Simulation summary

r2SCAN meta-GGA run on L12 Rh₃Ta finished: D(E) averaged from about 0.2 eV below to about 0.2 eV above E_F = 0.487 states/eV per atom, average Fermi velocity = 5.593 10⁵ m/s
HSE06 hybrid DFT run on Ga₃PtBa, (100)-oriented film, about 11 Å thick, with Ge for the outermost Ga finished: D(E) averaged from about 0.2 eV below to about 0.2 eV above E_F = 0.438 states/eV per atom
r2SCAN meta-GGA run on Zr3Ni4Si2 in P-62m finished: D(E) averaged from about 0.2 eV below to about 0.2 eV above E_F = 0.849 states/eV per atom
HSE06 hybrid DFT run on CoGe₂, (100)-oriented film, about 7 Å thick, with Ni for the outermost Co finished: D(E) averaged from about 0.2 eV below to about 0.2 eV above E_F = 0.361 states/eV per atom
r²SCAN+SOC run on Zn₅La₄Ca(110) surface in P4/mmm, No. 123, 10.4 Å film finished: D(E) averaged from about 0.2 eV below to about 0.2 eV above E_F = 0.734 states/eV per atom
HSE06 hybrid DFT run on CuAu₂Ta(110) surface in P4mm, No. 99, 8.1 Å film finished: D(E) averaged from about 0.2 eV below to about 0.2 eV above E_F = 0.549 states/eV per atom
HSE06 hybrid DFT run on BiSnAg₂Au₂ in I4mm, No. 107 finished: D(E) averaged from about 0.2 eV below to about 0.2 eV above E_F = 0.289 states/eV per atom
DFT-LDA run on Bi₄Sn₂In₅(100) surface in P2/m, No. 10, 8.3 Å film finished: D(E) averaged from about 0.2 eV below to about 0.2 eV above E_F = 0.495 states/eV per atom
HSEsol run on BaIrO3 in P63mc, (10-10) surface, 14.8 Å film (remark: doubtful: the cells may differ in a second way, such as a distortion that only some of them made, so their differences needn't come from the stated change) finished: D(E) averaged from about 0.2 eV below to about 0.2 eV above E_F = 0.277 states/eV per atom
vdW-DF-cx run on PtIrLaSi₂(100) surface in P4/nmm, No. 129, 8.4 Å film finished: D(E) averaged from about 0.2 eV below to about 0.2 eV above E_F = 0.597 states/eV per atom
v2-sregTM run on FeNbGe2 in P4/nmm, (100) surface, 7.2 Å film finished: D(E) averaged from about 0.2 eV below to about 0.2 eV above E_F = 0.707 states/eV per atom, spin polarization ratio near the Fermi energy = 1.22 %, largest atomic spin magnetic moment = 2.162 Bohr magnetons
DFT-LDA run on V5GaAl2, (100) film, about 9 Å thick ({110} on the underlying tetragonal axes) finished: D(E) averaged from about 0.2 eV below to about 0.2 eV above E_F = 0.897 states/eV per atom
DFT (PBEsol) run on Ti₂Si(101̄0) surface in P6̄2m, No. 189, 17.7 Å film finished: D(E) averaged from about 0.2 eV below to about 0.2 eV above E_F = 0.843 states/eV per atom
HSE06+D3(BJ) run on ReWS₃Se in Cm, No. 8, atomically thin sheet, 1 layer finished: D(E) averaged from about 0.2 eV below to about 0.2 eV above E_F = 0.396 states/eV per atom
r2SCAN meta-GGA run on Al₃Pd₇(110) surface in C2/m, No. 12, 3.9 Å film (remark: doubtful) finished: D(E) averaged from about 0.2 eV below to about 0.2 eV above E_F = 0.360 states/eV per atom
DFT (PBEsol) run on NbTi₂C(110) surface in C2/m, No. 12, 10.3 Å film finished: D(E) averaged from about 0.2 eV below to about 0.2 eV above E_F = 0.946 states/eV per atom